Simulation summary

Q: What does PET-MAD, on structures that it relaxed and DFT didn't give for a (001)-oriented surface of Pd5HgP in P4/mmm, No. 123 (remark: on the Pd side of (001), nearest to Pd)?
A: The barrier to splitting gaseous H2O by a learned potential, which relaxed the structures is 0.76 eV, the barrier to splitting adsorbed H2O by a learned potential, which relaxed the structures is 1.23 eV, the transition-state energy for splitting H2O by a learned potential, which relaxed the structures is 0.76 eV and the energy of H2O's fragments side by side by a learned potential, which relaxed the structures is 0.20 eV.